Within r²SCAN, Hf on Ru's site at the top of the slip by [001] on (110) in RuAl in Pm-3m (remark: not checked against measurements; the reference site may not be converged; this method probably overstates the magnetism; the straight path's top, though a path that relaxes sideways is lower) is found to have a segregation energy at the site closest to the fault plane (negative = bound) of -0.267 eV.
Within r²SCAN, As solute atom at an Ru lattice site, coherent TB on (10-11), in Ru in P6₃/mmc, no. 194 (remark: not checked against measurements) is found to have a segregation energy E_seg at the fault-plane site with the smaller atomic volume, negative if segregation is favourable of -0.819 eV.
Substitutional Li on the Mo site at the maximum of the generalized stacking fault energy (GSFE) curve for 1/2[1-11] slip on the (110) plane in Mo in Im-3m, no. 229 was studied in PBEsol on r2SCAN geometries (remark: not checked against measurements), where its segregation energy at the site closest to the fault plane (negative = bound) equals -0.394 eV.
Y solute atom at an Al lattice site, coherent TB on (111), in Al in Fm-3m, no. 225 was studied in RPBE on rescaled r2SCAN geometries (VASP) (remark: not checked against measurements; the reference site may not be converged), where its segregation energy at the site closest to the fault plane (negative = bound) equals -0.070 eV and its E_seg at the most stable site near the fault, negative for binding equals -0.093 eV.
Within r²SCAN, substitutional Nb on the Ag site at the maximum of the generalized stacking fault energy (GSFE) curve for 1/6[11-2] slip on the (111) plane in Ag in Fm-3m, no. 225 (remark: not checked against measurements) is found to have a segregation energy at the site closest to the fault plane (negative = bound) of 0.038 eV, an E_seg at the most stable site near the fault, negative for binding of 0.003 eV and a change in fault energy per 1% of sites, estimated for a dilute random solid solution of 2.4 mJ/m².
Selenium on a silicon site at an antiphase domain boundary lying on (110) in CSi in F-43m, no. 216 (after shear displacement parallel to the boundary plane, starting from the ideal structure, defect charge q = 0) was studied in r²SCAN (remark: not checked against measurements; the reference site may not be converged; the charge may not stay on the guest), where its segregation energy at the site closest to the fault plane (negative = bound) equals -1.994 eV.
Substitutional Pd on the Nb site at the maximum of the generalized stacking fault energy (GSFE) curve for 1/2[1-11] slip on the (110) plane in Nb in Im-3m, no. 229 was studied in r²SCAN (remark: not checked against measurements), where its segregation energy at the site closest to the fault plane (negative = bound) equals 0.187 eV, its E_seg at the most stable site near the fault, negative for binding equals 0.057 eV and its change in fault energy per 1% of sites, estimated for a dilute random solid solution equals 16.9 mJ/m².
Substitutional Sc on the Cu site at the (111) extrinsic stacking fault in Cu in Fm-3m, no. 225 was studied in r²SCAN (remark: not checked against measurements), where its segregation energy at the site closest to the fault plane (negative = bound) equals -0.050 eV.
Within RPBE on rescaled rev-vdW-DF2 geometries, the Pd(100) slab with a single Ni-for-Pd substitution at 1.9 Å depth (remark: the same calculation in rev-vdW-DF2 missed its lab check on pure metals; reference state: magnetic, but relaxed without spin) is found to have a segregation energy E_seg with respect to the same type of site at a depth of 3.9 Å (negative if this site is favoured) of 0.05 eV.
Within RPBE on rescaled rev-vdW-DF2 geometries, Co/Si-terminated CoSi(100) with one Si atom in the outermost plane replaced by Ru (remark: the same calculation in rev-vdW-DF2 missed its lab check on pure metals) is found to have a segregation energy E_seg with respect to the same type of site at a depth of 4.4 Å (negative if this site is favoured) of -0.53 eV.
Within r²SCAN, As solute atom at an Si lattice site, coherent TB on (111), in Si in Fd-3m, no. 227 (net charge +1 e) (remark: not checked against measurements) is found to have a segregation energy at the site closest to the fault plane (negative = bound) of -0.018 eV.
Within RPBE on r2SCAN geometries, W on Al's site at the antiphase boundary on (110) in NiAl in Pm-3m (with a shift of 1/2[1-11], after sliding sideways from the ideal structure) (remark: not checked against measurements) is found to have a segregation energy at the site closest to the fault plane (negative = bound) of -0.244 eV.